* tetragonal Au2TiMoO6 (P4/mmm): DFT (PBE) (remark: doubtful) density of electronic states g(E) within roughly 0.2 eV on either side of the Fermi level 0.220 states/eV per atom
* IrAl3 (R-3m): DFT (r2SCAN) average volume per atom 15.1 Å^3/atom
* rutile VO2 (P42/mnm): DFT-LDA magnetization M 0.30 Bohr magnetons per atom
* Ge2NCl, sheet, both in-plane lattice constants changed by +2%: HSE06@PBE valence band maximum below the vacuum level 5.01 eV